DFT results

With PBEsol on r2SCAN+rVV10 geometries, we obtain for a free-standing (0001) film of 4 cation layers cut from wurtzite (P63mc) ZnO (2×2 cell, with 2 × (F⁻ added on the positive face and H⁺ added on the negative face) per 36 Å² cell) (remark: not checked against measurements) a surface energy γ (mean of both faces, relative to the crystal and free HF at 0 K) of 0.3 J/m² and a formation energy from bulk wurtzite (P63mc) and free HF molecules at 0 K of 91.7 meV per cation.
With r2SCAN+rVV10, we obtain for the reaction O-H* + HfCp(OMe)3 → O-Hf(OMe)3* + CpH (HfCp(OMe)3 = (cyclopentadienyl)trimethoxohafnium) on amorphous MoO3 with 4.1 OH per nm² (a model of molybdenum's native oxide) (1.46 nm² cell) (remark: this method missed its lab check on barriers; one patch of a glass that a learned potential made) a transition-state energy relative to the separated reactants of -0.99 eV.
Calculations on a pair of neutral Ru and I atoms in vacuum (lowest potential curve found, separated-atom asymptote set to zero) with scalar-relativistic CCSD(T) (remark: not checked against measurements) yield an E_int at R = 0.35 Å of 8850.8 eV, an E_int at R = 0.4 Å of 6109.2 eV, an E_int at R = 0.45 Å of 4415.7 eV, an E_int at R = 0.5 Å of 3288.0 eV, an E_int at R = 0.6 Å of 1879.0 eV and an E_int at R = 0.7 Å of 1084.0 eV.
Calculations on the reaction SiCl3OC(CH3)(CHC(CH3)(O))* → SiCl2OC(CH3)(CHC(CH3)(O))* + Cl* on Co/Si-terminated CoSi(100) with optB88-vdW//rev-vdW-DF2 (remark: not checked against measurements; a lower, chelated state may have been missed) yield a reaction energy E_rxn, non-interacting separate adsorbates of -1.15 eV.